Calculated properties

Q: What does r2SCAN+rVV10 give for HfI4 adsorbed on a full inhibitor layer of ethanol (bound by EtOH + OH* → C2H5O* + H2O; 5.9 per nm²) on amorphous HfO2 with 6.7 OH per nm² (1.19 nm² cell) (remark: one patch of a glass that a learned potential made)?
A: The minimum I(molecule)–H(inhibitor) distance is 2.94 angstrom, the z-position of the precursor Hf relative to the top heavy atom of the undisturbed layer is 0.4 angstrom and the sum of the Bader net atomic charges over the adsorbed molecule is 0.07 e.

Q: What does r2SCAN+rVV10 give for HfI4 adsorbed on a full inhibitor layer of trimethoxy(propyl)silane (bound by Si(nPr)(OMe)3 + H* → SiC5H13O2* + CH4O; 2.8 per nm²) on amorphous SiO$_{2}$ with 4.1 OH/nm² (lateral cell area: 1.45 nm²) (remark: one patch of a glass that a learned potential made; the slab has a lower form)?
A: The minimum I(molecule)–H(inhibitor) distance is 3.15 angstrom, the z-position of the precursor Hf relative to the top heavy atom of the undisturbed layer is 2.7 angstrom and the sum of the Bader net atomic charges over the adsorbed molecule is 0.05 e.

Q: What does r2SCAN+rVV10 give for HfI4 adsorbed on a full inhibitor layer of bis(dimethylamino)dimethylsilane (bound by SiMe2(NMe2)2 → SiC6H17N2* + ½ H2; 1.9 per nm²) on bare ruthenium(0001) (lateral cell area: 1.57 nm²) (remark: it binds more strongly between the inhibitors)?
A: The minimum I(molecule)–H(inhibitor) distance is 3.11 angstrom, the z-position of the precursor Hf relative to the top heavy atom of the undisturbed layer is 2.5 angstrom and the sum of the Bader net atomic charges over the adsorbed molecule is -0.09 e.